Simulation summary

According to LAK on r²SCAN geometries, an In atom (bonded to 6 O; 3.09 Å from the defect) at interstitial H (charge -1; as H on metal; nearest metals Zn at 1.6 Å, Zn at 1.9 Å, Zn at 2.1 Å, Zn at 2.3 Å and Zn at 3.0 Å) in amorphous In-Ga-Zn-O (In:Ga:Zn = 2:1:3) (remark: such values missed their lab check, which had only other elements; a learned potential made the glass; usually not the lowest form at this charge) has a quadrupole coupling constant C_Q of ¹¹⁵In of -142 MHz.

According to DD-r²SCAN, Os on Hf's site in monoclinic HfO2 in P21/c (in its lowest form at each charge) (remark: the supercell may bias an open shell's anisotropy; not checked against measurements) has a lowest diagonal component of the elastic dipole tensor in its principal axes, for charge state +1 and a Fermi level at the valence band edge (positive if it swells the crystal) of -12.2 eV, an intermediate principal double-force moment of the defect (elastic dipole, positive = expansive), charge +1, Fermi level at the top of the valence band of -2.4 eV and an elastic dipole tensor, max. principal value (q = +1, EF at VBM, > 0 for expansion) of 4.8 eV.

At the r²SCAN on r²SCAN+rVV10 geometries level, a Cl atom (in a molecule with no bond to the surface; bonded to 2 F) of intact adsorbed ClF3 on clean surface of InGaZnO4 in the amorphous phase (coverage 0.86 per nm²) (remark: one small patch, and a learned potential made the glass; partly dissociated, with a bond stretched by over 18%; at best metastable, as a reacted form is lower) shows a Bader charge on Cl in the ground state of 1.20 e.

At the rev-vdW-DF2//r²SCAN+rVV10 level, a full inhibitor layer of ethanol (bound by EtOH → C2H5O* + ½ H2) on bare Mo(110) slab (1.54 nm² cell, 5.9 molecules per nm²) (remark: r2SCAN+rVV10 missed its lab check on layers' densities and losses) shows a layer-averaged reaction energy per molecule of -1.54 eV and an adsorption reaction energy of the weakest-bound molecule in the layer (negative = exothermic) of -0.89 eV.